Computed values

Fe2PtNi in I4/mmm, neutral Fe vacancy, 32-atom cell by r2SCAN (remark: doubtful) -> net spin magnetization integrated over the cell 54.85 μB
LaNiCuAl2 in P4/nmm, (100) surface, 4.2 Å film by HSE06 -> E<sub>vac</sub> − E<sub>F</sub> 2.86 eV
Ti2WCuAl8 in Amm2 by LDA -> mean density of states in a window of roughly ±0.4 eV centred on E<sub>F</sub> 0.454 states/eV per atom
Nb<sub>2</sub>PtPd<sub>9</sub> in No. 123, indium atom occupying a palladium lattice site (InPd) (site 3 of 4), 1 in 18 by HSE06 -> mean density of states in a window of roughly ±0.4 eV centred on E<sub>F</sub> 0.534 states/eV per atom
HNiOF in No. 160, neutral nickel vacancy (VNi), 28-atom cell by MGGAC -> net spin magnetization integrated over the cell 10 μB, maximum local spin moment 1.600 μB
Ge<sub>3</sub>Si<sub>3</sub>N<sub>8</sub> in No. 143, neutral nitrogen vacancy (VN) (site 6 of 8), 28-atom cell, from the pure elements by PBEsol -> formation energy 5.86 eV
Ir3Se2Te4 in C2/m, (110) surface, 7.7 Å film by N12 -> mean density of states in a window of roughly ±0.2 eV centred on E<sub>F</sub> 0.568 states/eV per atom
TlCuTiTe<sub>3</sub> in No. 2, neutral thallium antisite on the tellurium site (TlTe) (next to 3 Ti), 36-atom cell by r2SCAN -> average outward displacement of the defect's nearest neighbors 0.263 Å, maximum host-atom displacement 0.310 Å
TiVO4 in C2/m by r2SCAN (remark: doubtful) -> m<sub>e</sub>* 5.08 m_0
Ru3Co6Cu5 in P3m1, Rh substituting for Co (site 5 of 6), 5.56% Rh by PBEsol (remark: doubtful) -> mean density of states in a window of roughly ±0.4 eV centred on E<sub>F</sub> 0.965 states/eV per atom, spin polarisation in the vicinity of the Fermi level -23.08 %, maximum local spin moment 1.655 μB
Pt<sub>3</sub>Au<sub>12</sub>Ag in No. 123, zinc atom occupying a gold lattice site (ZnAu) (site 4 of 5), 1 in 24 by r2SCAN -> unit cell dimension a 4.070 Å, c 16.34 Å, doped-site bond distance d<sub>avg</sub>, averaged over the 12 nearest neighbours 2.835 Å, ΔV/V (per-atom volumes) -0.576 %
Zr<sub>3</sub>Cr<sub>8</sub>Al in No. 156, neutral chromium vacancy (VCr) (site 2 of 4), 36-atom cell by r2SCAN -> mean density of states in a window of roughly ±0.4 eV centred on E<sub>F</sub> 0.946 states/eV per atom
WCo2Al in P4/mmm, (110) surface, 7.6 Å film by r2SCAN+rVV10 -> E<sub>vac</sub> − E<sub>F</sub> 4.87 eV
RuTiZr2N4 in #11, (100) facet, 10.2 Å slab by r2SCAN -> E<sub>vac</sub> − E<sub>F</sub> 4.24 eV
CmO<sub>2</sub>(110) surface in No. 225, 9.5 Å film by HSE06 (remark: doubtful) -> mean density of states in a window of roughly ±0.2 eV centred on E<sub>F</sub> 0.117 states/eV per atom, spin polarisation in the vicinity of the Fermi level 100 %
AgS2 in Fmmm, Cu substituting for Ag, 1 in 10 by r2SCAN -> mean density of states in a window of roughly ±0.4 eV centred on E<sub>F</sub> 0.147 states/eV per atom
SrScAs(100) surface in No. 129, 14.9 Å film by HSE06 -> computed energy gap 0.00 eV
ScV<sub>2</sub>B<sub>6</sub>(10-10) surface in No. 191, 9.1 Å film by r2SCAN -> surface energy γ 4.06 J/m^2
TlCuBiCl<sub>6</sub> in No. 5 by HSE06 (remark: doubtful) -> computed largest energy gap near the Fermi level 2.156 eV
ZrPdIn<sub>2</sub> in No. 123 by HSE06 -> mean density of states in a window of roughly ±0.4 eV centred on E<sub>F</sub> 0.357 states/eV per atom
RuIr<sub>3</sub>(110) surface in No. 123, 3.8 Å film by LDA -> computed energy gap 0.00 eV
Sc4FeTe in C2/c by optPBE-vdW (remark: doubtful: it includes the strain energy of another functional's geometry) -> ΔH<sub>f</sub> -0.49 eV per atom
Ta5Co in P2/m by PBEsol (remark: doubtful: it relaxed to a cell whose proportions differ from the given one's by over 8%) -> mean density of states in a window of roughly ±0.4 eV centred on E<sub>F</sub> 0.826 states/eV per atom, spin polarisation in the vicinity of the Fermi level 1.65 %, maximum local spin moment 0.673 μB
TaTiW<sub>2</sub>Mo<sub>2</sub> in No. 139 by EAM (force field) -> volume per atom 16.4 Å3/atom